Relaxed structures from a DFT study of (CH3)2NNH2 adsorbed on Ru(0001) precovered with 2.5 acac per nm²

They can include metastable forms and reference structures, such as a clean host or a free molecule. Learned potentials proposed many of the starting structures, and made any amorphous part.

A slab (C22H36N2O8Ru100), relaxed in rev-vdW-DF2 with the first 50 atoms held:
168
Lattice="13.5531 0 0 -6.7765 11.7373 0 0 0 25" pbc="T T F"
Ru 0 1.565 6
Ru 2.711 1.565 6
Ru 5.421 1.565 6
Ru 8.132 1.565 6
Ru 10.842 1.565 6
Ru -1.355 3.912 6
Ru 1.355 3.912 6
Ru 4.066 3.912 6
Ru 6.777 3.912 6
Ru 9.487 3.912 6
Ru -2.711 6.26 6
Ru 0 6.26 6
Ru 2.711 6.26 6
Ru 5.421 6.26 6
Ru 8.132 6.26 6
Ru -4.066 8.607 6
Ru -1.355 8.607 6
Ru 1.355 8.607 6
Ru 4.066 8.607 6
Ru 6.776 8.607 6
Ru -5.421 10.955 6
Ru -2.711 10.955 6
Ru 0 10.955 6
Ru 2.711 10.955 6
Ru 5.421 10.955 6
Ru 1.355 0.782 8.138
Ru 4.066 0.782 8.138
Ru 6.777 0.782 8.138
Ru 9.487 0.782 8.138
Ru 12.198 0.782 8.138
Ru 0 3.13 8.138
Ru 2.711 3.13 8.138
Ru 5.421 3.13 8.138
Ru 8.132 3.13 8.138
Ru 10.843 3.13 8.138
Ru -1.355 5.477 8.138
Ru 1.355 5.477 8.138
Ru 4.066 5.477 8.138
Ru 6.777 5.477 8.138
Ru 9.487 5.477 8.138
Ru -2.711 7.825 8.138
Ru 0 7.825 8.138
Ru 2.711 7.825 8.138
Ru 5.421 7.825 8.138
Ru 8.132 7.825 8.138
Ru -4.066 10.172 8.138
Ru -1.355 10.172 8.138
Ru 1.355 10.172 8.138
Ru 4.066 10.172 8.138
Ru 6.777 10.172 8.138
Ru 2.723 1.558 10.249
Ru 0.004 1.555 10.285
Ru 5.423 1.554 10.291
Ru 8.127 1.567 10.282
Ru 10.853 1.565 10.3
Ru -1.373 3.915 10.264
Ru 1.373 3.907 10.262
Ru 4.061 3.919 10.284
Ru 6.774 3.916 10.277
Ru 9.483 3.913 10.286
Ru 8.125 6.245 10.276
Ru -2.71 6.261 10.283
Ru 0.001 6.275 10.262
Ru 2.713 6.263 10.291
Ru 5.425 6.257 10.28
Ru -4.072 8.608 10.262
Ru -1.359 8.61 10.266
Ru 1.356 8.602 10.277
Ru 4.061 8.614 10.286
Ru 6.768 8.601 10.27
Ru -5.415 10.959 10.258
Ru -2.714 10.965 10.286
Ru -0.016 10.962 10.276
Ru 2.719 10.96 10.27
Ru 5.414 10.965 10.281
Ru 6.752 0.772 12.314
Ru 9.491 0.803 12.349
Ru 2.734 3.134 12.315
Ru 5.385 3.129 12.338
Ru 8.117 3.13 12.34
Ru 0.006 3.163 12.274
Ru -1.32 5.493 12.304
Ru 1.356 5.454 12.33
Ru 4.042 5.467 12.322
Ru -2.748 7.834 12.288
Ru 5.45 7.826 12.314
Ru 8.116 7.856 12.308
Ru -4.084 10.137 12.303
Ru 6.815 10.129 12.303
Ru 1.365 10.197 12.297
Ru 1.343 0.787 12.44
Ru 4.052 0.776 12.402
Ru 12.256 0.779 12.379
Ru 10.869 3.161 12.36
Ru 9.498 5.506 12.357
Ru 2.731 7.805 12.369
Ru -0.023 7.859 12.358
Ru -1.382 10.14 12.399
Ru 4.103 10.169 12.423
Ru 6.745 5.49 12.484
O 0.033 4.883 14.005
H 9.217 1.302 14.206
O 1.687 10.314 14.332
C 2.927 10.827 14.345
C 0.556 0.49 14.415
O 12.791 0.772 14.396
C 1.508 1.676 14.404
O 7.919 3.362 14.369
O 11.152 3.409 14.408
C 6.894 4.22 14.415
H 5.293 2.714 14.485
O 9.482 5.793 14.493
H -2.581 7.772 14.509
O 2.976 7.834 14.52
N -0.145 8.414 14.47
O 3.766 0.895 14.559
N -1.221 9.417 14.617
C 4.069 9.966 14.633
H 0.953 2.567 14.737
C 7.105 5.655 14.656
H 0.758 8.898 14.672
C 9.754 0.511 14.843
H 7.169 10.132 14.949
C 5.651 3.619 15.039
C 3.855 8.603 15.029
H 10.767 0.859 15.061
C 2.786 1.505 15.08
H 4.826 4.336 15.137
C 8.405 6.105 15.078
C -2.39 8.681 15.12
H -3.272 9.33 15.087
H 4.916 10.479 15.095
H 6.274 6.136 15.176
H -0.298 7.657 15.154
C 0.046 4.871 15.322
H -4.805 10.852 15.341
C -5.886 11.049 15.311
H -0.023 11.038 15.259
H 2.162 4.838 15.485
C 11.355 3.749 15.605
C -0.889 10.469 15.606
H 9.112 0.57 15.743
H 1.503 6.434 15.663
H -1.761 11.131 15.67
C 1.313 5.383 15.937
H 5.939 3.224 16.035
H 8.309 8.021 16.022
H 9.332 3.288 16.129
C -1.014 4.399 16.077
H 5.708 8.363 16.103
C 4.65 8.073 16.195
H -2.197 8.344 16.161
H 4.56 6.981 16.26
C 8.504 6.971 16.309
H -6.25 11.261 16.337
C 2.933 1.985 16.5
H 2.933 3.085 16.53
C 10.303 3.386 16.63
H -0.676 10.01 16.592
H 9.516 6.91 16.73
H 3.874 1.623 16.934
H 1.324 5.27 17.029
H 2.078 1.65 17.11
H 10.561 2.42 17.098
H 7.761 6.689 17.067
H 4.272 8.52 17.131
H -0.922 4.502 17.16
H 10.25 4.139 17.431

A slab (C22H36N2O8Ru100), relaxed in rev-vdW-DF2 with the first 50 atoms held:
168
Lattice="13.5531 0 0 -6.7765 11.7373 0 0 0 25" pbc="T T F"
Ru 0 1.565 6
Ru 2.711 1.565 6
Ru 5.421 1.565 6
Ru 8.132 1.565 6
Ru 10.842 1.565 6
Ru -1.355 3.912 6
Ru 1.355 3.912 6
Ru 4.066 3.912 6
Ru 6.777 3.912 6
Ru 9.487 3.912 6
Ru -2.711 6.26 6
Ru 0 6.26 6
Ru 2.711 6.26 6
Ru 5.421 6.26 6
Ru 8.132 6.26 6
Ru -4.066 8.607 6
Ru -1.355 8.607 6
Ru 1.355 8.607 6
Ru 4.066 8.607 6
Ru 6.776 8.607 6
Ru -5.421 10.955 6
Ru -2.711 10.955 6
Ru 0 10.955 6
Ru 2.711 10.955 6
Ru 5.421 10.955 6
Ru 1.355 0.782 8.138
Ru 4.066 0.782 8.138
Ru 6.777 0.782 8.138
Ru 9.487 0.782 8.138
Ru 12.198 0.782 8.138
Ru 0 3.13 8.138
Ru 2.711 3.13 8.138
Ru 5.421 3.13 8.138
Ru 8.132 3.13 8.138
Ru 10.843 3.13 8.138
Ru -1.355 5.477 8.138
Ru 1.355 5.477 8.138
Ru 4.066 5.477 8.138
Ru 6.777 5.477 8.138
Ru 9.487 5.477 8.138
Ru -2.711 7.825 8.138
Ru 0 7.825 8.138
Ru 2.711 7.825 8.138
Ru 5.421 7.825 8.138
Ru 8.132 7.825 8.138
Ru -4.066 10.172 8.138
Ru -1.355 10.172 8.138
Ru 1.355 10.172 8.138
Ru 4.066 10.172 8.138
Ru 6.777 10.172 8.138
Ru 1.365 3.916 10.244
Ru -0.01 1.556 10.278
Ru 2.719 1.553 10.292
Ru 5.425 1.565 10.27
Ru 8.142 1.562 10.288
Ru 10.835 1.554 10.252
Ru -1.365 3.91 10.278
Ru 4.069 3.913 10.275
Ru 6.781 3.909 10.264
Ru 9.486 3.909 10.255
Ru -2.699 6.262 10.277
Ru -0.004 6.259 10.298
Ru 2.713 6.269 10.282
Ru 5.421 6.267 10.277
Ru 8.135 6.273 10.274
Ru -4.055 8.608 10.283
Ru -1.353 8.6 10.268
Ru 1.358 8.616 10.285
Ru 4.073 8.609 10.284
Ru 6.773 8.608 10.281
Ru -5.421 10.96 10.29
Ru -2.717 10.957 10.274
Ru 0.01 10.968 10.278
Ru 2.698 10.957 10.286
Ru 5.422 10.953 10.279
Ru 12.181 0.748 12.317
Ru 0.03 3.139 12.28
Ru 2.71 3.14 12.308
Ru 5.438 3.148 12.285
Ru 8.127 3.153 12.299
Ru 1.369 5.426 12.322
Ru 4.085 5.468 12.343
Ru 6.836 5.457 12.334
Ru 9.45 5.468 12.296
Ru 0.015 7.815 12.345
Ru 8.131 7.806 12.305
Ru -1.347 10.156 12.298
Ru 1.364 10.201 12.315
Ru 4.077 10.207 12.334
Ru 6.762 10.184 12.321
Ru 1.338 0.782 12.369
Ru 4.108 0.792 12.36
Ru 6.76 0.825 12.407
Ru 9.495 0.791 12.413
Ru 10.854 3.143 12.429
Ru -1.371 5.431 12.37
Ru -2.725 7.792 12.437
Ru 2.693 7.849 12.356
Ru 5.445 7.848 12.445
Ru -4.096 10.157 12.36
O 1.532 3.945 14.038
H 0.518 7.868 14.246
C -1.64 8.495 14.34
O -1.468 9.827 14.332
O 1.357 0.982 14.436
C 11.606 2.524 14.362
C 11.077 3.945 14.409
O -1.559 4.936 14.392
O 4.29 5.508 14.422
N 4.624 0.632 14.475
H 5.341 3.069 14.51
H 6.991 4.962 14.488
O 2.745 7.869 14.465
O -4.287 9.909 14.494
N 6.032 1.049 14.632
O 9.766 1.008 14.582
C 5.287 6.339 14.59
C -2.956 7.926 14.635
H -0.884 2.522 14.659
C 5.145 7.767 14.654
C 3.881 8.452 14.69
H -2.201 11.348 14.682
C -0.439 7.751 14.857
H 9.384 5.167 14.959
H -0.642 6.694 15.036
H 3.038 10.423 15.001
H 4.031 1.161 15.134
C 10.818 1.518 15.064
C 6 2.429 15.137
H 7.018 2.832 15.127
H -2.915 6.951 15.126
H 5.983 8.313 15.091
C -4.005 8.81 15.065
C 6.552 5.746 15.156
H 9.163 3.439 15.326
C 1.628 3.9 15.344
C 9.898 4.256 15.309
H 7.322 6.498 15.344
H 0.028 10.924 15.267
C 3.829 9.776 15.406
H 4.792 10.303 15.374
H 2.093 5.99 15.456
C 6.768 0.222 15.616
C 1.495 1.372 15.634
H 7.786 0.629 15.674
H -0.103 8.249 15.789
C 1.655 2.711 16.075
C 1.615 5.21 16.064
H 6.288 5.224 16.096
H 5.589 2.445 16.169
H 0.564 5.495 16.243
H 10.265 4.444 16.339
C -4.734 8.489 16.346
H 7.773 8.822 16.303
H -6.051 11.267 16.423
H 12.209 0.689 16.469
C 11.216 1.167 16.472
H 3.578 9.553 16.463
H 6.274 0.275 16.606
H 8.872 7.419 16.586
C 1.479 0.283 16.691
H -4.329 11.494 16.696
H 10.489 0.487 16.932
H 2.119 5.134 17.037
H 11.311 2.084 17.075
H 1.736 2.84 17.155
H -4.246 9.035 17.174
H 1.286 0.677 17.698
